* adsorbed AlH<sub>3</sub>Cl on Ru(0001): optB88-vdW//rev-vdW-DF2 (remark: the same calculation in rev-vdW-DF2 missed its lab check) formation energy referenced to solid Al and gas-phase HCl and H<sub>2</sub> -4.40 eV
* gas-phase reaction Si(CH3)3(N(CH3)2) + SiF(OH)(OSiH3)2 → Si(CH3)3(OSiF(OSiH3)2) + HN(CH3)2, second reactant: a molecular model of a silanol beside a fluoride; surface modeled: silica: ωB97X-D3(BJ) ΔS<sub>r</sub>(T = 298 K, P = 1 bar) -27.9 J/(mol K), change in zero-point energy on reaction 5.1 kJ mol⁻¹
* initially bare Cu(110), after adsorbing 5.6 H per nm², 0.72 nm² cell: rev-vdW-DF2//r2SCAN+rVV10 (remark: r2SCAN+rVV10 missed its lab check on level shifts) WF 4.85 eV, Φ(modified) − Φ(unmodified) 0.12 eV
* single gas-phase pair of neutral Ca and Au atoms, lowest state found, φ defined by V(r) = (Z_1Z_2e²/4πε_0r)φ(r): scalar-relativistic r2SCAN (remark: not checked against measurements) Coulomb screening factor for atoms 1.3 Å apart 0.00234, Coulomb screening factor for atoms 1.4 Å apart 0.00161, Coulomb screening factor for atoms 1.5 Å apart 0.00109, Coulomb screening factor for atoms 1.6 Å apart 0.000711, Coulomb screening factor for atoms 1.8 Å apart 0.000223, Coulomb screening factor for atoms 2 Å apart -5.09e-05
* vacuum-separated ZrO<sub>2</sub> (100) slab containing 6 cation planes and constructed from the cubic structure (space group Fm-3m), uncovered surfaces, symmetry kept fixed: r2SCAN+rVV10 (remark: not checked against measurements) bulk energy of the parent phase with respect to monoclinic P21/c bulk 138.1 meV per cation
* zinc blende AlN doped with Si on 12.5% of cation sites, charge-compensated by cation vacancies on 4.17% of cation sites, fully relaxed, single Al<sub>40</sub>Si<sub>6</sub>N<sub>48</sub> SQS: r2SCAN+rVV10 (remark: not checked against measurements) unit-cell edge length a 4.341 Å
* gaseous HfS⁻, doublet, anion of: hafnium monosulfide: ωB97X-D3(BJ) zero-point vibrational energy 0.029 eV, harmonic vibrational wavenumber 468 1/cm
* aqueous conversion of [Bi(C2H3N3)(OH)(H2O)6]²⁺ (dodecahedral, singlet, ligand bound by 1 ring N, protonated at ring N) to [Bi(C2H3N3)(OH)(H2O)4]²⁺ (pentagonal pyramidal, singlet, ligand bound by 1 ring N, protonated at ring N), balanced by liquid water; ligand, in any protonation state: 1,2,4-triazole: ωB97M-V/SMD//B3LYP-D4 with 12 explicit outer waters and a learned potential's vibrations (remark: not checked against measurements; unsure by about 10 kJ/mol) ΔG°(25 °C) 3.0 kJ mol⁻¹
* reaction Rh(cod)Cp(g) + 1/9 (CH3)3CNH2(g) → Rh(s) + 5/6 cod(g) + 7/6 CpH(g) + 5/18 CH3CCH(g) + 1/9 HCN(g), cod: 1,5-cyclooctadiene: ωB97M-V with measured sublimation enthalpies (remark: this method missed its lab check) reaction enthalpy at 298 K 0.72 eV
* freestanding (011)-oriented antipolar Pbca Hf<sub>0.5</sub>Zr<sub>0.5</sub>O<sub>2</sub> thin film with a thickness of 7 cation layers, hkl relative to a 10.0 Å × 5.2 Å × 5.1 Å cell, alternating Hf and Zr cation planes, unpassivated: r2SCAN+rVV10 (remark: not checked against measurements) mean cation q<sub>Bader</sub> (cation layer 7 from the higher-E<sub>vac</sub> face) 2.57 e
* the gas-phase dissociative electron attachment e⁻ + HfClBr3 → HfBr3 + Cl⁻: r2SCAN-D4//ωB97X-D3(BJ) (remark: not checked against measurements) thermodynamic threshold (T = 0 K) 1.66 eV
* vacuum-separated HfO<sub>2</sub> (110) slab containing 8 cation layers and constructed from the monoclinic structure (space group P21/c), 1 O removed per 38 Å² of each surface, with 2 F added in place of each: r2SCAN+rVV10 (remark: not checked against measurements; the k-mesh can miss a band edge) E<sub>vac</sub> − E<sub>CBM</sub>(bulk) averaged over both faces 3.92 eV